Computed values

| compound | system | theory | remark | core-level Zn 2p3/2 binding energy (from the vacuum level of the adsorbate-free surface, calibrated to one measured line) [eV] |
|---|---|---|---|---|
| hydroxylated (0001) slab of wurtzite ZnO (bridging OH: 5.6 nm⁻²) | surface Zn atom (bonded to 4 O; 1.2 Å below the adsorbate-free surface's top heavy atom; one of 2 alike) beside intact adsorbed ClF3, coverage 0.92 per nm² | r2SCAN ΔSCF on r2SCAN+rVV10 geometries | its lab check passed, but had no case like this; the slab has an unscreened polarization field; partly dissociated, with a bond stretched by over 18%; the slab's own field lowers the top's lines by roughly 0.2 eV against the substrate's; its calibration, in a metal, may not carry over; at best metastable, as a reacted form is lower; a bond of the surface opens | 1024.70 |